First-principles data

formula; system; functional; remark; result
amorphous phase of InGaZnO4 (270 K/ps quench); "O atom (bonded to 2 Ga and 2 Zn; 3.77 Å from the defect) at an O vacancy holding one H (charge -1; as H on metal; the missing O was bonded to 2 In, 1 Ga and 1 Zn; nearest metals Zn at 1.8 Å, In at 1.8 Å, Ga at 1.9 Å, In at 2.7 Å and Ga at 3.3 Å)"; LAK on r2SCAN geometries; "such values missed their lab check; a learned potential made the glass; it may ionize in a larger cell; metals trap two of the electrons, and in HSE06 such forms are almost never as stable as charge +1; includes a lasting rearrangement of the glass"; electric quadrupole coupling constant C_Q of the O-17 nucleus -2.55 MHz
non-crystalline In-Ga oxide of metal composition In:Ga = 1:5; "O atom (bonded to 3 Ga; 3.75 Å from the defect) at interstitial H (charge -1; as a hydroxyl; nearest metals Ga at 2.3 Å, Ga at 2.4 Å, In at 2.6 Å, Ga at 2.8 Å and Ga at 3.0 Å)"; r²SCAN; "such values missed their lab check; a learned potential made the glass; metals trap two of the electrons, and in HSE06 such forms are almost never as stable as charge +1"; "electric quadrupole coupling constant C_Q of the O-17 nucleus 5.62 MHz; asymmetry parameter η of the electric field gradient tensor 0.59"
In2O3 (amorphous); "O atom (bonded to 4 In; 3.50 Å from the defect) at interstitial H (charge +1; as a hydroxyl; nearest metals In at 2.6 Å, In at 2.7 Å, In at 2.8 Å, In at 2.9 Å and In at 3.1 Å)"; HSE06 on r2SCAN geometries; "such values missed their lab check; a learned potential made the glass"; electric quadrupole coupling constant C_Q of the O-17 nucleus -1.99 MHz
amorphous Ga-Zn oxide (Ga:Zn = 1:1); "O atom (bonded to 3 Ga; 2.71 Å from the defect) at an O vacancy (charge 0; the missing O was bonded to 3 Ga; nearest metals Ga at 1.5 Å, Ga at 1.7 Å, Ga at 2.7 Å, Zn at 3.1 Å and Zn at 3.2 Å)"; HSE06 on r2SCAN geometries; "such values missed their lab check; a learned potential made the glass"; electric quadrupole coupling constant C_Q of the O-17 nucleus 4.80 MHz